* CaZn(SeCN)4 (P-1): r2SCAN, of the electrons alone, at long wavelengths refractive index (RI) 1.850, birefringence magnitude 0.437
* iron sulfarsenide (P21/c): r2SCAN, of the electrons alone refractive index (RI) 4.590, birefringence magnitude 0.136
* lithium sulphate (Fddd): PBEsol, of the electrons alone, at long wavelengths refractive index (RI) 1.599, birefringence magnitude 0.032 [observed: Li2SO4 (P21/c): size of the birefringence = 0.01 (at 589 nm); Li2SO4 (monoclinic): refractive index = 1.465 (at 589 nm, single value)]
* CsLuSn2O6 (Cmcm): r2SCAN, of the electrons alone, at long wavelengths refractive index (RI) 1.708, birefringence magnitude 0.251
* BaRe2O8 (P-3m1): r2SCAN, of the electrons alone, at long wavelengths refractive index (RI) 1.646, birefringence magnitude 0.042
* scandium tantalate (I41md): PBEsol, of the electrons alone refractive index (RI) 2.296, birefringence magnitude 0.085
* HoCu3Cl6 (R3): r2SCAN, of the electrons alone, at long wavelengths refractive index (RI) 1.879, birefringence magnitude 0.119
* YCuZnP2 (P3m1): r2SCAN, of the electrons alone, at long wavelengths refractive index (RI) 3.951, birefringence magnitude 0.165
* Cu3TaTe3Se (R3m): r2SCAN, of the electrons alone refractive index (RI) 2.824, birefringence magnitude 0.071
* Pb4MgIn2O8 (P-1): r2SCAN, of the electrons alone, at long wavelengths refractive index (RI) 2.360, birefringence magnitude 0.122
* tantala (C2/m): r2SCAN, of the electrons alone, at long wavelengths refractive index (RI) 2.167, birefringence magnitude 0.278 [observed: Ta2O5 (phase not stated): refractive index = 2.27 (at 488 nm)]
* cubic perovskite rubidium tantalate: r2SCAN, of the electrons alone, at long wavelengths refractive index (RI) 2.270, birefringence magnitude 0.000
* RbMg2GaF6 (R3m): r2SCAN, of the electrons alone, at long wavelengths refractive index (RI) 1.614, birefringence magnitude 0.008
* KNaSO4 (P3): r2SCAN, of the electrons alone, at long wavelengths refractive index (RI) 1.501, birefringence magnitude 0.007 [observed: KNaSO4 (phase not stated): refractive index = 1.49 (at 589 nm, in the basal plane)]
* Ga6Ge2SiS3 (I-42d): r2SCAN, of the electrons alone, at long wavelengths refractive index (RI) 3.287, birefringence magnitude 0.145
* pyrochlore bismuth platinate: PBEsol, of the electrons alone, at long wavelengths refractive index (RI) 3.160, birefringence magnitude 0.000